{"compound": "monoclinic sodium bismuth zinc oxide (Na₃BiZn₂O₆)", "space_group": "C2/m", "method": "r2SCAN", "electronic permittivity by r2SCAN": 3.82}
{"compound": "monoclinic BeGeF₄", "space_group": "P2₁/m", "method": "r2SCAN", "electronic permittivity by r2SCAN": 2.34}
{"compound": "eitelite Na₂Mg(CO₃)₂", "method": "r2SCAN", "electronic permittivity by r2SCAN": 2.41}
{"compound": "orthorhombic barium beryllium hafnium oxide (Ba₂Be₂HfO₆)", "space_group": "Immm", "method": "r2SCAN", "electronic permittivity by r2SCAN": 3.95}
{"compound": "orthorhombic Rb-Sr-Bi compound RbSrBi", "space_group": "Pnma", "method": "r2SCAN", "electronic permittivity by r2SCAN": 6.58}
{"compound": "monoclinic KSiF₅·H₂O", "space_group": "Cm", "method": "r2SCAN", "electronic permittivity by r2SCAN": 1.97}
{"compound": "cubic potassium polonide", "space_group": "Fm3̄m", "method": "r2SCAN", "electronic permittivity by r2SCAN": 3.59}
{"compound": "tetragonal copper scandium sulfide (Cu₅ScS₄)", "space_group": "P4̄2m", "method": "r2SCAN", "electronic permittivity by r2SCAN": 8.84}